crystal  symmetry  case  method  remark  result
bare diamond(001)-2×1  -  neutral P atom on C's site, surface cell area 1.01 nm²  r²SCAN+rVV10  a carrier lies partly on the slab's underside; a structure isn't fully relaxed; its electronic state is in doubt; the reference's carrier lies at the surface, so it depends on that one's depth  Bader charge of P in the first subsurface layer 2.98 e
MgAl$_{2}$O$_{4}$ spinel  -  interstitial P (P$_{\mathrm{i}}$)  DFT-r2SCAN  this charge state isn't settled  QTAIM charge of the P atom with the defect in the +3 charge state 2.27 e; QTAIM charge of the P atom with the defect in the 0 charge state -0.05 e; QTAIM charge of the P atom with the defect in the -1 charge state -0.75 e
zinc-blende ZnS  F-43m  P replacing S (P$_{\mathrm{S}}$)  DFT-r2SCAN  this charge state isn't settled  QTAIM charge of the P atom with the defect in the +1 charge state -0.62 e